First-principles data

Formula	Symmetry	System	Theory	Result
CaCoPdGe2	I-4m2, no. 119	-	hybrid DFT (HSE06)	second-order elastic constant C13 70.68 GPa; second-order elastic constant C33 145.1 GPa; second-order elastic constant C44 39.93 GPa; highest spin magnetic moment among all atomic sites 1.915 Bohr magnetons; Poisson's ratio from the Hill-averaged bulk and shear moduli 0.298; longitudinal wave speed c_L in a polycrystal 4.722 km s⁻¹
La2S2HF	P-6m2, no. 187	in the unit cell of La2Se2HF	hybrid DFT (HSE06)	second-order elastic constant C13 19.75 GPa; second-order elastic constant C33 104.0 GPa; second-order elastic constant C44 33.18 GPa; Poisson's ratio from the Hill-averaged bulk and shear moduli 0.252; longitudinal wave speed c_L in a polycrystal 4.779 km s⁻¹; shear sound speed (polycrystalline) 2.751 km s⁻¹
Ca2Al2Se5	P-3m1, no. 164	-	r2SCAN+D3(BJ)	second-order elastic constant C13 16.65 GPa; second-order elastic constant C33 50.43 GPa; second-order elastic constant C44 14.96 GPa; Poisson's ratio from the Hill-averaged bulk and shear moduli 0.266
Pt5Co2Sn	I4/mmm	on the lattice of Ni5Co2Sn	DFT (r2SCAN)	second-order elastic constant C13 546.8 GPa; second-order elastic constant C33 798.7 GPa; second-order elastic constant C44 227.5 GPa; highest spin magnetic moment among all atomic sites 1.797 Bohr magnetons; Poisson's ratio from the Hill-averaged bulk and shear moduli 0.360; longitudinal wave speed c_L in a polycrystal 6.613 km s⁻¹
AlTaNi2	P4/mmm, no. 123	-	DFT-PBEsol	second-order elastic constant C13 163.0 GPa; second-order elastic constant C33 280.7 GPa; second-order elastic constant C44 134.6 GPa; Poisson's ratio from the Hill-averaged bulk and shear moduli 0.315; longitudinal wave speed c_L in a polycrystal 5.444 km s⁻¹; shear sound speed (polycrystalline) 2.832 km s⁻¹
LaTlSeTe	R3m, no. 160	-	AM05	second-order elastic constant C13 23.46 GPa; second-order elastic constant C33 48.26 GPa; second-order elastic constant C44 24.27 GPa; Poisson's ratio from the Hill-averaged bulk and shear moduli 0.260; longitudinal wave speed c_L in a polycrystal 2.966 km s⁻¹; shear sound speed (polycrystalline) 1.689 km s⁻¹
MnAu5Sb	P4/mmm, no. 123	-	DFT (r2SCAN)	second-order elastic constant C13 100.5 GPa; second-order elastic constant C33 137.1 GPa; second-order elastic constant C44 28.19 GPa; highest spin magnetic moment among all atomic sites 4.480 Bohr magnetons; orbital contribution to the magnetic moment of the most magnetic element -0.008 Bohr magnetons; Poisson's ratio from the Hill-averaged bulk and shear moduli 0.404
TiVNb2S8	P-3m1, no. 164	-	rVV10	second-order elastic constant C13 15.92 GPa; second-order elastic constant C33 52.78 GPa; second-order elastic constant C44 14.44 GPa; highest spin magnetic moment among all atomic sites 1.049 Bohr magnetons; Poisson's ratio from the Hill-averaged bulk and shear moduli 0.241
V2PdCu	P4/mmm, no. 123	-	hybrid DFT (HSE06)	second-order elastic constant C13 132.6 GPa; second-order elastic constant C33 316.5 GPa; second-order elastic constant C44 112.6 GPa; Poisson's ratio from the Hill-averaged bulk and shear moduli 0.336
SiSeO	P3_1, no. 144	-	DFT-PBEsol	second-order elastic constant C13 28.61 GPa; second-order elastic constant C33 85.20 GPa; second-order elastic constant C44 34.55 GPa; Poisson's ratio from the Hill-averaged bulk and shear moduli 0.241; longitudinal wave speed c_L in a polycrystal 4.658 km s⁻¹; shear sound speed (polycrystalline) 2.721 km s⁻¹
InTe2	P-3m1	-	HISS	second-order elastic constant C13 37.55 GPa; second-order elastic constant C33 73.99 GPa; second-order elastic constant C44 3.07 GPa; Poisson's ratio from the Hill-averaged bulk and shear moduli 0.408; longitudinal wave speed c_L in a polycrystal 3.104 km s⁻¹; shear sound speed (polycrystalline) 1.224 km s⁻¹
KYS2	R-3m, no. 166	in the unit cell of KLaS2	DFT (r2SCAN)	second-order elastic constant C13 9.55 GPa; second-order elastic constant C33 48.09 GPa; second-order elastic constant C44 18.69 GPa; Poisson's ratio from the Hill-averaged bulk and shear moduli 0.170; longitudinal wave speed c_L in a polycrystal 4.580 km s⁻¹; shear sound speed (polycrystalline) 2.889 km s⁻¹